DFT results

the (10-10) Ti3N surface (space group P6_322, hexagonal) was studied in DFT-r2SCAN, where its surface energy equals 2.39 J/m2.
Within r2SCAN+rVV10, the (001) surface of NaSrMgBiSe (space group P4/nmm) is found to have a surface energy of 0.37 J/m2.
Within DFT-r2SCAN, the (201) surface of Sr2BeSi2O7 (space group P-421m) is found to have a surface energy of 0.99 J/m2.
The (110) surface of BaCdSnTe4 (space group Ama2) was studied in r2SCAN+rVV10, where its surface energy equals 0.34 J/m2.
Within DFT-r2SCAN, the (10-10) Ca4RuO6 surface (space group R-3c, rhombohedral) is found to have a surface energy of 1.24 J/m2.
Within DFT-r2SCAN, the (010) Fe6Ga2B surface (space group Pnnm, orthorhombic) is found to have a surface energy of 1.64 J/m2.
Within DFT-r2SCAN, the (001) surface of Mo5B3 (space group I4/mcm) (another cut) is found to have a surface energy of 3.09 J/m2.
Within r2SCAN+rVV10, the (10-10) TlH3Br4 surface (space group R-3c, rhombohedral) is found to have a surface energy of 0.14 J/m2.
Within DFT-r2SCAN, the (01-12) BaCa2MnPHF4 surface (space group R3m, rhombohedral) (remark: may be polar) is found to have a surface energy of 0.63 J/m2.
the (111) V7Tc7Ni3Al4B14 surface (space group Amm2, orthorhombic) (no spin) was studied in DFT-PBEsol, where its surface energy equals 2.63 J/m2.
Within r2SCAN+D4, the (211) Au3AsSe4 surface (space group I-42m, tetragonal) is found to have a surface energy of 0.14 J/m2.
the (111) Rb2KI2 surface (space group P4/nmm, tetragonal) was studied in r2SCAN+rVV10, where its surface energy equals 0.16 J/m2.
the (100) ordered Mg0.5Hg0.25Cd0.25Te surface (space group I-4, tetragonal) was studied in r2SCAN+rVV10, where its surface energy equals 0.56 J/m2.
Within DFT-r2SCAN, the (321) Ba4Bi2Te surface (space group I-42d, tetragonal) is found to have a surface energy of 0.50 J/m2.
Within r2SCAN+rVV10, the (01-18) Ni4Pd surface (space group R-3m, rhombohedral) is found to have a surface energy of 2.07 J/m2.
Within r2SCAN+U, the (001) La6Cr6O17 surface (space group C2, monoclinic) (remark: may be polar) is found to have a surface energy of 1.74 J/m2.
the (11-20) KCuTe surface (space group P6_3/mmc, hexagonal) was studied in DFT-r2SCAN, where its surface energy equals 0.38 J/m2.
The (01-12) surface of InVF6 (space group R-3) was studied in DFT-r2SCAN, where its surface energy equals 0.68 J/m2.
Within DFT-r2SCAN, the (10-13) TaCoAs2 surface (space group P6_3/mmc, hexagonal) (no spin) is found to have a surface energy of 1.52 J/m2.
Within DFT-r2SCAN, the (312) ordered W0.8Mo0.2 surface (space group I4/m, tetragonal) is found to have a surface energy of 3.60 J/m2.
The (111) surface of Y2NF3 (space group P42/mcm) was studied in DFT-r2SCAN, where its surface energy equals 0.73 J/m2.
Within DFT-r2SCAN, the (010) surface of Ag2SiO3 (space group Aem2) is found to have a surface energy of 0.29 J/m2.
The (11-1) surface of CuAl3Te5 (space group P1) was studied in r2SCAN+rVV10, where its surface energy equals 0.55 J/m2.
Within DFT-r2SCAN, the (151) surface of TaRe4C5 (space group Amm2) is found to have a surface energy of 3.33 J/m2.